| compound | symmetry | case | method | density of states within about 0.2 eV of the Fermi level [states/eV per atom] | spin polarisation near the Fermi level [%] | largest spin moment on one atom [μB] | energy relative to the unstrained cell [meV/atom] | mean in-plane stress, positive in tension [GPa] |
|---|---|---|---|---|---|---|---|---|
| TiRuO4 | Cmmm | -3% biaxial strain in the (100) plane | DFT-PBE | 0.505 | -32.17 | 0.630 | 37.67 | -20.00 |